First-principles data

crystal; symmetry; case; theory; remark; lowest zone-center optical phonon frequency (negative if imaginary) [cm^-1]
trigonal Se; -; -; WC; doubtful: it relaxed to a cell whose proportions differ from the given one's by over 8%; 128.5
Al₅Bi₂Sb₃; R3m, rhombohedral; -; PET-OMat-S (machine-learned potential); -; 30.86
pyrochlore Lu2Hf2O7; Fd-3m; -; MACE-MPA-0 (machine-learned potential); -; -34.49
BiLiO₃; R3̄, rhombohedral; -; DFT (LDA); -; 92.29
marcasite-type RuAs2; Pnnm; -; DFT-PBE; -; 124.6
MgO₃Zn₂; P3m1, trigonal; -; vdW-DF-cx; -; 75.18
In4Te2SeS; P3m1; -; PBE+D3(BJ); -; 19.47
CoAl2; P-3m1; -; SevenNet-0 (machine-learned potential); -; 186.8
zinc-blende InP; F-43m; -1% uniaxial strain along [111]; GFN1-xTB (tight binding); -; 334.4
As₃BIn₂; Imm2, orthorhombic; -; PET-OMat-S (machine-learned potential); -; 51.01
L10 NiFe; P4/mmm; -1.5% biaxial strain in the (001) plane; EAM (force field); -; 361.0
TiSiC2; P3m1; +1.6% biaxial strain in the (11-20) plane; MACE-MPA-0 (machine-learned potential); -; 187.4
WC-type NV; -; -; AM05; -; 582.3
N₃NbTa₂; R32, rhombohedral; (101̄0) in-plane biaxial strain of +1.6%, no out-of-plane cell relaxation; DFT (LDA); -; 212.5
Ca₂O₆RuZr; C2/m, monoclinic; -; SevenNet-0 (machine-learned potential); -; 59.74
AlCuO₆Ti₂; R3, rhombohedral; under uniaxial strain of -2% in the [11̄00] direction; rigid-ion Morse (force field); -; 110.7